{"compound": "trigonal ordered HfS1.5Se0.5", "space_group": "#156", "method": "HSE06@PBE", "computed lowest direct band-gap energy E_dir [eV]": 2.292}
{"compound": "YScInN3", "space_group": "Imm2", "method": "DFT (PBEsol)", "θD^el [K]": 579.2}
{"compound": "hexagonal WN", "space_group": "#187", "system": "uniaxially strained by +0.8% along [1-100]", "method": "DFT (PBEsol)", "computed Eg [eV]": 0.00}
{"compound": "orthorhombic Mo3WS6Te2", "space_group": "#44", "system": "(010) biaxial strain, ε = +1.5%", "method": "r2SCAN+D3(BJ)", "V/N [A^3/atom]": 20.5}
{"compound": "rhombohedral ordered GaAs0.25Sb0.75", "space_group": "#160", "system": "(0001) biaxial strain, ε = +4.5%", "method": "DFT (PBEsol)", "unit cell dimension a [Å]": 4.444, "c [Å]": 81.30, "crystallographic density Dx [g/cm³]": 5.153, "mean nearest-neighbour (NN) spacing [Å]": 2.603, "shortest Ga–neighbor distance in the first coordination shell [Å]": 2.459, "largest Ga–ligand distance in the first coordination shell [Å]": 2.698}
{"compound": "In2Ga2N3F3", "space_group": "R3", "method": "PET-MAD-S 1.6 (machine-learned potential)", "bulk modulus K [GPa]": 94}
{"compound": "rhombohedral In2Ga3As3Bi2", "space_group": "#160", "method": "PBE+D3(BJ)", "D(E) averaged from about 0.2 eV below to about 0.2 eV above EF [states/eV per atom]": 0.193}
{"compound": "SnGe2N4", "space_group": "Imma", "method": "DFT (PBEsol)", "bulk modulus K [GPa]": 206}
{"compound": "monoclinic PdPtSe4", "space_group": "#14", "system": "(001) biaxial strain, ε = +1%", "method": "rev-vdW-DF2", "mean biaxial stress (tension positive) [GPa]": 1.101}
{"compound": "SnSi2O6", "space_group": "C2", "method": "DFT-LDA", "V/N [A^3/atom]": 13.4}
{"compound": "triclinic Sn3PtP2", "space_group": "#1", "method": "BLYP", "remark": "doubtful: it includes the strain energy of another functional's geometry", "enthalpy of formation [eV per atom]": -0.13}
{"compound": "SnO", "system": "ultrathin sheet", "method": "MS2", "IP [eV]": 5.76}